Within r²SCAN+rVV10, GeTe₂ (I4̄2d) is found to have a ΔE_f of 0.0 eV atom⁻¹.
InZr₃N₂ (P6₃/mmc) was studied in DFT (PBEsol), where its ΔE_f equals -1.4 eV atom⁻¹.
Within PBE0, CaGe(PO4)2 (C2/c) is found to have a ΔE_f of -2.4 eV atom⁻¹.
AlAsO₃ (R3̄) was studied in r²SCAN+D4, where its ΔE_f equals -2.3 eV atom⁻¹.